Computed values

LaTi3Si4 in Pm, -3.6% biaxial strain in the (010) plane, other dimensions held by r2SCAN → DOS within ~0.2 eV of E_F 0.536 states/eV per atom, strain energy per atom 37.97 meV/atom, ⟨σ_∥⟩ (tension positive) -10.09 GPa
Nb4S3Se5 in P3m1, No. 156, (0001) in-plane biaxial strain of +3%, no out-of-plane cell relaxation by PBE+D3(BJ) → nearest-neighbor distance averaged over all atoms 2.553 Å, shortest bond length from Nb to its first coordination sphere 2.487 Å, maximum distance from Nb to its first-shell neighbors 2.629 Å
MnAl (manganese aluminum) in Pm-3m, No. 221 by LAK → net spin moment 1.75 Bohr magnetons per atom
ScLuAl2O6 in I-42m, No. 121 by PBE → atomic volume 9.9 Å3/atom